DFT results

r2SCAN gives BeMgS2 [No. 115] a shear elastic modulus of 34.2 GPa, an elastic modulus of 89.2 GPa, a Poisson's ratio ν of 0.30, a density of 2.21 g/cm³, an inverse volume compressibility of 75.1 GPa and an A_U of 0.59.
r2SCAN predicts that Mg(HF2)2 [Fddd] has an energy separation between the two highest valence bands of 0.07 eV.
r2SCAN predicts that In2ScSr [No. 123] has an ε_2 at 0.5 eV excluding the intraband (Drude) term of 31, an ε_2 at 0.75 eV excluding the intraband (Drude) term of 17, an ε_2 at 1 eV excluding the intraband (Drude) term of 20, an ε_2 at 1.25 eV excluding the intraband (Drude) term of 25, an ε_2 at 1.5 eV excluding the intraband (Drude) term of 23 and an ε_2 at 2 eV excluding the intraband (Drude) term of 22.
r2SCAN gives InZn2Ag8 [No. 12] a single-crystal elastic constant C11 of 136 GPa, a single-crystal elastic constant C12 of 94.8 GPa, a single-crystal elastic constant C13 of 61.3 GPa, a single-crystal elastic constant C22 of 117 GPa, a single-crystal elastic constant C23 of 92.2 GPa and a single-crystal elastic constant C33 of 143 GPa.
r2SCAN+rVV10 predicts that H2SeO3 [No. 19] has a single-crystal elastic constant C44 of 14.5 GPa, a single-crystal elastic constant C55 of 10.5 GPa and a single-crystal elastic constant C66 of 12.5 GPa.
r2SCAN+rVV10 predicts that Cr2Te2Se [No. 166] has an electron DOS mass m_de of 3.6 m₀, an effective conduction band density of states (300 K) of 1.7e+20 cm⁻³, an energy of the next same-spin conduction band above the lowest conduction band of 0.26 eV, a hole effective mass m_p* of 0.56 m₀, a valence band DOS mass of 1.7 m₀ and an effective valence band density of states (300 K) of 5.8e+19 cm⁻³.
r2SCAN+rVV10 predicts that Cs3Rb2US6 [C2/m] has a J_s of 0.028 T and a spin polarization at the Fermi level of -99 %.
r2SCAN predicts that Pb3Gd5 [No. 193] has a V_zz at the Pb nucleus of 19.6 ×10²¹ V/m² and an EFG asymmetry parameter η at the Pb site of 0.20.
r2SCAN+rVV10 predicts that La6AsP5 [No. 12] has a formation enthalpy of -1.82 eV/atom.
r2SCAN predicts that Pd5Ti3 [No. 72] has a volume of 15.2 Å³/atom.
r2SCAN gives Sc2MgSn3 [C2/c] a single-crystal elastic constant C46 of -11.2 GPa.
r2SCAN shifted to the HSE06 gap with spin–orbit coupling predicts that Cs2PoOF4 [No. 63] has a static index of refraction (electronic only) of 1.62, a clamped-ion dielectric permittivity ε(∞) of 2.62, an optical constant n at 589 nm of 1.64, a zero-frequency electronic birefringence Δn(0) of 0.032, a birefringence at 589 nm of 0.036 and an Abbe value of 43.
r2SCAN gives Al2ZnMn [No. 119] a shear elastic modulus of 76.2 GPa, an elastic modulus of 181 GPa, a Poisson's ratio ν of 0.19, a density of 5.16 g/cm³, an inverse volume compressibility of 96.8 GPa and an A_U of 0.34.
r2SCAN predicts that Au3Mg6Ba2 [No. 189] has a bare conduction-electron plasma energy E_p of 3.88 eV, a lowest of the three principal unscreened plasma energies of 3.49 eV, a lowest plasmon energy of 8.91 eV, a −Re(ε)/Im(ε) at a wavelength of 633 nm of 1.5, an α_s (opaque sample) of 25 % and a visible light transmittance of a 10 nm film of 38 %.
r2SCAN predicts that Sm3K9Si12O32F2 [No. 2] (remark: 4f levels left out) has a formation energy relative to the convex hull of 0.0 meV atom⁻¹ and a density of 3.14 g/cm³.
r2SCAN predicts that CuPdHf6 [No. 139] has a calculated E_g of 0.00 eV.